Compound  Space group  Case  Theory  Result
strontium cobalt tantalum oxide Sr₃CoTaO₇  Aea2  -  r²SCAN+U  electron mass (along a) 0.37 m_e; electron mass (along b) 0.39 m_e
C₂₂H₃₂CoN₂O₁₀  P1  -  r²SCAN+rVV10  Curie Weiss temperature -0.37 K
BaSr3Nb4O12  P4/mmm  -  r²SCAN  volume 13.3 Å³ per atom
bismuth zirconium tantalum oxide BiZrTaO₆  P3̄1c  -  r²SCAN  calculated band gap 2.78 eV
Sn2TaNbSe4  P-6m2  -  r²SCAN  states at the Fermi level per eV per atom of its element (Sn 5s) 0.085; states at the Fermi level per eV per atom of its element (Sn 5p) 0.27; states at the Fermi level per eV per atom of its element (Ta 5d) 0.92; states at the Fermi level per eV per atom of its element (Nb 4d) 0.35; states at the Fermi level per eV per atom of its element (Se 4p) 0.087
C₂₆H₃₂N₂O₈  P1̄  -  r²SCAN+rVV10 shifted to the HSE06 gap  onset of direct absorption at 1 per μm 4.48 eV; calculated onset above band gap 0.22 eV; onset of direct absorption at 10 per μm 4.71 eV; direct absorption at 589 nm 0.00 per μm; efficiency of an ideal solar cell 0.5 μm thick by direct absorption 0.0 %
AgAu₄ intermetallic  C2/m  -  r²SCAN  elastic constant (C44) 29.2 GPa; elastic constant (C55) 25.2 GPa; elastic constant (C66) 16.3 GPa; elastic constant (C15) 0.0 GPa; elastic constant (C25) 8.1 GPa; elastic constant (C35) -10.4 GPa
AgYOS  R3̄m  -  r²SCAN  distance to the next valence band 0.00 eV
sodium tin bromide Na₂SnBr₅  Cmcm  -  r²SCAN+rVV10  energy of formation -1.20 eV per atom
C₈H₁₆CuN₂O₅  Pmmn  -  r²SCAN+rVV10  electrons per atom (filled shells, N 2p) 3.3; band centre from the valence band top (filled shells, N 2p) -5.33 eV; electrons per atom (filled shells, H 1s) 0.7; band centre from the valence band top (filled shells, H 1s) -5.97 eV; electrons per atom (filled shells, Cu 3d) 9.3; band centre from the valence band top (filled shells, Cu 3d) -1.95 eV
bismuth copper rhodium oxide Bi₂CuRhO₆  P2₁/c  -  r²SCAN+U  site moments (Cu) 0.61 μB; site moments (Rh) -0.30 μB
Zr2Pt2AlSb  I-42d  -  r²SCAN  mean electron mass 1.00 electron masses
palladium silver telluride Pd₈AgTe₂  Cm  -  r²SCAN  field gradient Vzz (Ag) 3.95 ×10²¹ V/m²; field gradient's asymmetry (Ag) 0.03; field gradient Vzz (Te) 4.03 ×10²¹ V/m²; field gradient's asymmetry (Te) 0.69
uranium tin selenide USn₄Se₇  Cm  -  r²SCAN+rVV10  states at the Fermi level 0.31 per eV per atom
Zn₂MnP₂O₈  P1̄  -  r²SCAN+U  electrons per atom (filled shells, Zn 3d) 10; band centre from the valence band top (filled shells, Zn 3d) -5.06 eV; electrons per atom (filled shells, Mn 3d) 5.1; band centre from the valence band top (filled shells, Mn 3d) -2.83 eV; electrons per atom (filled shells, P 3p) 1.0; band centre from the valence band top (filled shells, P 3p) -6.38 eV
TlCoF5  C2/c  -  r²SCAN+U  electron mass (at 2° from c) 0.53 m_e; electron mass (across that direction) 0.62 m_e
La₄Pd₃Al intermetallic  Pmm2  -  r²SCAN  bulk modulus 59 GPa
Fr2TlLaI6  Fm-3m  -  r²SCAN+rVV10  calculated band gap 3.22 eV
ThB₁₂H₁₂  Cc  -  r²SCAN  mean Bader basin volume (Th) 26.7 Å³; mean Bader basin volume (B) 6.6 Å³; mean Bader basin volume (H) 10.3 Å³
rubidium scandium vanadium chloride RbScVCl₆  P3̄1c  -  HSE  calculated least direct gap 3.41 eV
C₈H₁₂CuN₆O₈  P2₁/c  -  r²SCAN+rVV10  electrons per atom (filled shells, N 2p) 2.9; band centre from the valence band top (filled shells, N 2p) -5.45 eV; electrons per atom (filled shells, H 1s) 0.6; band centre from the valence band top (filled shells, H 1s) -6.51 eV
strontium europium iodide Sr₂EuI₆  C2/m  -  r²SCAN+rVV10  quadrupole coupling size (Eu) 48.2 MHz; highest NQR line (Eu) 14.4 MHz
MnCu₁₂Ga₃ intermetallic  P4/mmm  -  r²SCAN  mean Bader charge (Mn) 0.70 e; mean Bader charge (Cu) -0.12 e; mean Bader charge (Ga) 0.24 e
Na2MgInF7  Pnma  -  r²SCAN  mean Bader charge (Na) 0.91 e; mean Bader charge (Mg) 1.79 e; mean Bader charge (In) 2.21 e; mean Bader charge (F) -0.83 e
Mg₂NiZn₂ intermetallic  Ibam  -  r²SCAN  colour CIELAB (L*) 87; colour CIELAB (a*) 1; colour CIELAB (b*) 3; colour CIELAB (C*) 3
YRhCuAu intermetallic  Pmmm  -  r²SCAN  absorption of a small sphere in water (400 to 700 nm) 11 μm²/μm³; absorption of a small sphere in water (700 to 1350 nm) 2.9 μm²/μm³
PdSn4Se3  Pm  -  r²SCAN+rVV10  colour CIELAB (L*) 79; colour CIELAB (a*) 1; colour CIELAB (b*) 1; colour CIELAB (C*) 2
half-Heusler PtMgSb  F4̄3m  121Sb Mössbauer spectrum  r²SCAN  isomer shift against InSb (Sb) 1.19 mm/s; quadrupole coupling (Sb) 0.00 mm/s
Gd₂C₃N₆  R3̄c  -  r²SCAN  mean spins with what they induce (Gd) 7 μB
Eu₆TeO₁₂  R3̄  -  r²SCAN  electron mass (in the ab plane) 7.4 m_e; electron mass (along c) 25 m_e
Cu₂C₃N₃H₅I₂  P1̄  -  r²SCAN+rVV10  mean Bader basin volume (Cu) 14.2 Å³; mean Bader basin volume (C) 10.5 Å³; mean Bader basin volume (N) 10.8 Å³; mean Bader basin volume (H) 6.6 Å³; mean Bader basin volume (I) 44.5 Å³
lithium strontium lead germanide Li₄Sr₂PbGe  Pmm2  -  r²SCAN  states at Fermi level with spin-orbit coupling 0.11 per eV per atom